First-principles data

CCSD(T) with measured sublimation enthalpies predicts that the reaction Rh(MeCp)(chd)(g) + 6 NH3(g) → Rh(s) + C6H6(g) + 6 HCN(g) + 21/2 H2(g) (chd: 1,3-cyclohexadiene) has an enthalpy change of the reaction at 298 K of 9.84 eV.

ωB97M-V with measured sublimation enthalpies and rev-vdW-DF2's formation energy of the solid gives the reaction Cu(P(CH3)3)(acac)(g) + [AlCl3]2(g) + 2 H2(g) → CuAl(s) + Al(acac)Cl2(g) + P(CH3)3(g) + 4 HCl(g) (acac: acetylacetonate) (remark: this method missed its lab check) an enthalpy change of the reaction at 298 K of 2.43 eV.

ωB97M(2) with measured sublimation enthalpies and rev-vdW-DF2's formation energy of the solid predicts that the reaction 3 Al(C2H5)3(g) + 1/2 [NiCl2]2(g) → NiAl(s) + 2 Al(C2H5)2Cl(g) + 5/2 C2H4(g) + 5/2 C2H6(g) (remark: the same calculation in ωB97M-V missed its lab check) has an enthalpy change of the reaction at 298 K of -3.73 eV.

ωB97M(2) with measured sublimation enthalpies and rev-vdW-DF2's formation energy of the solid gives the reaction 4 Al(CH3CH(CH2)CH3)3(g) + Cu(acac)2(g) → CuAl2(s) + 2 Al(CH3CH(CH2)CH3)2(acac)(g) + 4 CH3CH(CH3)CH3(g) + 4 CH3C(CH2)CH3(g) (acac: acetylacetonate) (remark: the same calculation in ωB97M-V missed its lab check) an enthalpy change of the reaction at 298 K of -5.44 eV.